Simulation summary

CuMnCrS4 (Imma), temp. 300 K / r2SCAN (remark: metallic, and in good metals electrons carry most of the heat; the lattice part leaves out scattering by electrons, so may be too high) / phonon thermal conductivity (κph): 15 W/mK / kL (no isotope scattering): 15 W/mK / phonon thermal conductivity for a grain size of 100 nm: 6.1 W/mK / phonon thermal diffusivity: 6.8 mm²/s / volumetric specific heat at constant volume: 2.16 MJ/(m³ K) / heat-capacity-weighted relative anharmonic linewidth (% of phonon frequency): 0.98
Cu2CdSiSeS3 (Cm) / r2SCAN / mean on-site interatomic force constant (IFC) for Cu: 59 N/m / mean on-site interatomic force constant (IFC) for Cd: 89 N/m / mean on-site interatomic force constant (IFC) for Si: 263 N/m / mean on-site interatomic force constant (IFC) for Se: 152 N/m / mean on-site interatomic force constant (IFC) for S: 163 N/m
MgGaAlTe3Se (P1) / r2SCAN and r2SCAN+rVV10 (remark: signs depend on the cell's orientation) / r52 Pockels coefficient: -4.30 pm/V / r41 Pockels coefficient: -4.27 pm/V / r63 Pockels coefficient: -3.76 pm/V / r13 Pockels coefficient: 1.05 pm/V / r51 Pockels coefficient: 1.04 pm/V / r53 Pockels coefficient: -0.92 pm/V
ordered Ba0.5Sr1.5Sn (Pmc2_1), holes / r2SCAN + spin-orbit coupling (remark: The undoped crystal's own electrons and holes change the coefficient by 10 μV/K or more up to 10¹⁹ per cm³ at 600 K and up to 10²⁰ at 900 K, and the second set's often at heavier doping and lower temperature too. Those values, of which some even have their sign reversed, hang on the gap, and on giving electrons and holes the same relaxation time. r2SCAN usually makes a gap too narrow. HSE06 gives these bands a gap of 0.55 eV) / S (300 K, doping 1e+18 cm⁻³): 484 μV K⁻¹ / S (300 K, doping 1e+19 cm⁻³): 291 μV K⁻¹ / S (300 K, doping 1e+20 cm⁻³): 129 μV K⁻¹ / S (300 K, doping 1e+21 cm⁻³): 27 μV K⁻¹
SiAsS (P-1), holes / HSE06 + spin-orbit coupling / S (600 K, doping 1e+18 cm⁻³): 623 μV K⁻¹ / S (600 K, doping 1e+19 cm⁻³): 425 μV K⁻¹ / S (600 K, doping 1e+20 cm⁻³): 231 μV K⁻¹ / S (600 K, doping 1e+21 cm⁻³): 74 μV K⁻¹
SrGeRuO5 (C2/c) / r2SCAN and HSE06 / wavenumber of the most intense infrared band: 620 cm^-1 / intensity of the strongest IR band: 5607 km/mol / total infrared absorption intensity: 10616 km/mol / highest longitudinal-optic (LO) polar mode frequency: 867 cm^-1
CaMg2S3 (P-3m1), temp. 300 K / r2SCAN / phonon frequency below which 50% of the heat is carried: 127 cm^-1 / phonon frequency below which 90% of the heat is carried: 237 cm^-1
B2 YIr (Pm-3m) / r2SCAN / root-mean-square displacement of Y along one axis at 298 K: 0.068 angstrom / root-mean-square displacement of Ir along one axis at 298 K: 0.071 angstrom
AlB2-type BaGa2 (P6/mmm) / r2SCAN / relative increase in electrical resistivity with temperature at 300 K: 0.35 % per K / electrical resistivity at 77 K: 16 μΩ-cm / lowest 8 nm nanowire resistivity among the three axes at 300 K: 82 μΩ-cm / current-weighted average electron MFP ⟨ℓ⟩ at 300 K: 3.8 nm / τ_Drude (300 K): 6.9 fs / electronic thermal conductivity κe at 300 K estimated using the Wiedemann-Franz law: 8.9 W/mK
CsLi2Cl3 (Pbcn), electrons / HSE06 + spin-orbit coupling / S (600 K, doping 1e+18 cm⁻³): -470 μV K⁻¹ / S (600 K, doping 1e+19 cm⁻³): -276 μV K⁻¹ / S (600 K, doping 1e+20 cm⁻³): -109 μV K⁻¹
ZrMoGe (Pnma) / r2SCAN / vib. free energy (50 K): 35 meV/atom / vib. free energy (100 K): 33 meV/atom / vib. free energy (200 K): 18 meV/atom / vib. free energy (298 K): -7 meV/atom / vib. free energy (600 K): -128 meV/atom / vib. free energy (1000 K): -347 meV/atom
Ca2GaRuO6 (P2_1/c) / r2SCAN / root-mean-square displacement of Ca along one axis at 0 K: 0.048 angstrom / root-mean-square displacement of Ga along one axis at 0 K: 0.036 angstrom / root-mean-square displacement of Ru along one axis at 0 K: 0.029 angstrom / root-mean-square displacement of O along one axis at 0 K: 0.055 angstrom